| Formula | Space group | Theory | Result |
|---|---|---|---|
| Bi2WO10Te2 | C2/c | r2SCAN+rVV10 | in-plane electron mass 0.97 m_e; electron DOS effective mass 2.2 m_e; effective DOS N_c (T = 300 K) 8.3e+19 per cm³; energy separation to the next conduction band 0.11 eV; hole effective mass m_p* 1.9 m_e; in-plane hole effective mass 2.5 m_e |
| Mg2PSe | R3m | DFT (r2SCAN) | atomic volume 19.6 A^3/atom |
| Sn4InAg3Ca2 | P-4m2 | DFT (r2SCAN) | shear modulus G 22.3 GPa; Young modulus 59.4 GPa; ν 0.33; volumetric mass density 6.58 g/cm^3; K 58.2 GPa; A^U 0.38 |
| InAu2Ca2 | Immm | DFT (r2SCAN) | average net Bader charge per Ca atom 1.41 e; average net Bader charge per Au atom -1.27 e; average net Bader charge per In atom -0.29 e |